{"formula": "bare c(4×4)β-reconstructed GaAs(001) surface", "case": "reaction Ga(CH3)3(g) → Ga(CH3)2* + CH3* (dissociative adsorption) at the two atoms of one dimer (bare As and bare As), dimer in the middle position of its block, in-plane cell area 1.28 nm²", "xc": "HSE06-D3(BJ)//r2SCAN+rVV10", "remark": "not checked against measurements", "E_ads before reaction (negative = bound) [eV]": -0.74, "energy of reaction, from isolated reactants to product [eV]": -1.38}
{"formula": "Si(110) surface covered with adsorbed hydrogen", "case": "reaction SiHCl3(g) + H* → SiHCl2* + HCl(g) (exchange with a surface group; the two bonds swap partners) at a surface Si atom, slab model with a 1.25 nm² lateral cell", "xc": "r2SCAN+rVV10", "remark": "not checked against measurements", "E_ads before reaction (negative = bound) [eV]": -0.27, "reaction energy with both reactants and products at infinite separation [eV]": 0.82, "reaction energy from separated reactants to adsorbed products, before desorption [eV]": 0.59, "product desorption energy [eV]": 0.23}
{"formula": "otherwise H-covered Si(001)-2×1", "case": "reaction GeCl4(g) → GeCl3* + Cl* (dissociative adsorption) at neighbouring atoms of two dimers in one row (bare Ge and bare Ge), 2.36 nm² cell", "xc": "HSE06-D3(BJ)//r2SCAN+rVV10", "remark": "not checked against measurements", "E_ads before reaction (negative = bound) [eV]": -0.52, "energy of reaction, from isolated reactants to product [eV]": -2.95}
{"formula": "hydroxylated low-cristobalite SiO2(101) with 4.9 non-geminal silanols per nm²", "case": "etch step (*NH)3SiF + CH3F(g) → (*NH)2SiF2 + *NH(CH3) (CH3F breaking the Si-N back bond; NH in place of three of the site's O neighbours), periodic surface cell, 1.63 nm² in area", "xc": "HSE06-D3(BJ)//r2SCAN+rVV10", "remark": "not checked against measurements", "E_ads before reaction (negative = bound) [eV]": -0.35, "reaction energy referenced to the separated reactants [eV]": -0.46}
{"formula": "bare rutile TiO2(110)", "case": "etch step CH2F2(g) → CH2F (on 1 O and 1 Ti) + F (on 1 Ti) (CH2F2 breaking its C-F bond), 1.15 nm² cell", "xc": "r2SCAN+rVV10", "remark": "not checked against measurements; sensitive to the slab's thickness", "E_ads before reaction (negative = bound) [eV]": -0.82, "reaction energy referenced to the separated reactants [eV]": -2.02}
{"formula": "otherwise chlorine-covered germanium (001)-(2×1) surface", "case": "reaction B2H6(g) → BH3* + BH3(g) (dissociative adsorption) at the two atoms of one dimer (bare Ge and bare Ge), slab model with a 2.56 nm² lateral cell", "xc": "RPBE//r2SCAN+rVV10", "remark": "not checked against measurements", "E_ads before reaction (negative = bound) [eV]": -0.01, "reaction energy with both reactants and products at infinite separation [eV]": 1.15}
{"formula": "HfF4(100)", "case": "ligand transfer F* + GeCl4 → Cl* + GeFCl3, which hands Cl to a top Hf atom (originally bonded to 6 F), 1.52 nm² cell", "xc": "rev-vdW-DF2//r2SCAN+rVV10", "remark": "not checked against measurements", "E_ads before reaction (negative = bound) [eV]": -0.41, "energy of the separated products relative to the separated reactants [eV]": 0.37, "reaction energy from the separated reactants to the adsorbed products, before desorption [eV]": -0.05, "E_des of the gaseous product [eV]": 0.42}
{"formula": "(10-10) face of beta-Si3N4 carrying 4.5 NH2 and 4.5 NH groups per square nanometer", "case": "etch step (*N)3Si(NH2) + H2O(g) → (*N)2Si(NH2)(OH) + *NH (H2O breaking the Si-N back bond), simulation box with 1.32 nm² in-plane area", "xc": "rev-vdW-DF2//r2SCAN+rVV10", "remark": "not checked against measurements", "adsorption energy E_ads before reaction (negative = exothermic) [eV]": -0.59, "net energy change from non-interacting reactants to product at the preferred site among those tested [eV]": -0.51}
{"formula": "bilayer-stepped 4H-SiC(0001), otherwise H-saturated", "case": "reaction Al(CH3)3(g) → Al(CH3)2* + CH3* (dissociative adsorption; Al(CH3)2 goes to the C atom and CH3 to the Si atom) at an atom of a step's edge and the lower terrace's nearest (bare C and bare Si), slab model with a 2.62 nm² lateral cell", "xc": "rev-vdW-DF2//r2SCAN+rVV10", "remark": "not checked against measurements", "E_ads before reaction (negative = bound) [eV]": -0.45, "energy of reaction, from isolated reactants to product [eV]": -3.59}
{"formula": "bixbyite-structure In2O3(111) surface hydroxylated with 3.4 bridge-bonded OH per nm²", "case": "reaction O-H* + Si2Cl6 → O-Si(SiCl3)Cl2* + HCl (first ligand exchange; SiCl3 = trichlorosilyl), slab model with a 1.78 nm² lateral cell", "xc": "HSE06-D3(BJ)//r2SCAN+rVV10", "remark": "not checked against measurements", "E_ads before reaction (negative = bound) [eV]": -1.86, "reaction energy ΔE, separated reactants → separated products, at the most favorable site found [eV]": -1.55}
{"formula": "6-coordinate surface site on α-AlF3(01-12)", "case": "ligand transfer F* + SiCl4 → Cl* + SiFCl3, which hands Cl to a top Al atom (originally bonded to 6 F), periodic surface cell, 1.92 nm² in area", "xc": "r2SCAN+rVV10", "remark": "not checked against measurements", "E_ads before reaction (negative = bound) [eV]": -0.69, "energy of the separated products relative to the separated reactants [eV]": -0.19, "reaction energy from the separated reactants to the adsorbed products, before desorption [eV]": -1.28, "E_des of the gaseous product [eV]": 1.09}
{"formula": "hydroxylated hexagonal La2O3(0001) at a coverage of 10.0 OH per nm²", "case": "reaction O-H* + AlMe2Cl → O-AlMeCl* + CH4 (first ligand exchange), slab model with a 1.20 nm² lateral cell", "xc": "ωB97M-V//r2SCAN+rVV10", "remark": "not checked against measurements", "E_ads before reaction (negative = bound) [eV]": -2.80, "reaction energy with both reactants and products at infinite separation [eV]": -3.68, "reaction energy from separated reactants to adsorbed products, before desorption [eV]": -3.88, "product desorption energy [eV]": 0.20}
{"formula": "CaF2 surface with (111) orientation", "case": "ligand transfer F* + AlCl(CH3)2 → Cl* + AlF(CH3)2, which hands Cl to a top Ca atom (originally bonded to 7 F), periodic surface cell, 1.52 nm² in area", "xc": "r2SCAN+rVV10", "remark": "not checked against measurements", "E_ads before reaction (negative = bound) [eV]": -1.84, "energy of the separated products relative to the separated reactants [eV]": -0.41, "reaction energy from the separated reactants to the adsorbed products, before desorption [eV]": -2.30, "E_des of the gaseous product [eV]": 1.90}
{"formula": "F-covered amorphous Al2O3 (7.2 F atoms/nm²)", "case": "ligand transfer F* + SiHCl(CH3)2 → H* + SiFCl(CH3)2, which hands H to a top Al atom (originally bonded to 2 O and 2 F), periodic surface cell, 1.11 nm² in area", "xc": "rev-vdW-DF2//r2SCAN+rVV10", "remark": "not checked against measurements; one patch of a glass that a learned potential made; the surface is metastable, as it has a lower form", "E_ads before reaction (negative = bound) [eV]": -0.78, "energy of the separated products relative to the separated reactants [eV]": 0.31, "reaction energy from the separated reactants to the adsorbed products, before desorption [eV]": -0.18, "E_des of the gaseous product [eV]": 0.49}